First-principles data

CN (space group Pnnm, No. 58) (+2.4% biaxial strain parallel to (010)) was studied in MACE-MPA-0 (machine-learned potential), where its volume equals 6.5 Å³/atom. Within r2SCAN, NaAg<sub>2</sub>BiCl<sub>6</sub> (space group R3, No. 146) is found to have a mean electron effective mass of 1.04 m_e. Within r2SCAN+D3(BJ)-ATM, ordered ZrRhAs<sub>0.5</sub>P<sub>0.5</sub> (space group P-4m2, No. 115) is found to have a mean electronic relative permittivity of 15.00 and a long-wavelength refractive index (mean over directions) of 3.873. YRhNiB<sub>2</sub>C (space group I-4m2, No. 119) was studied in r2SCAN, where its formation energy equals -0.69 eV/atom.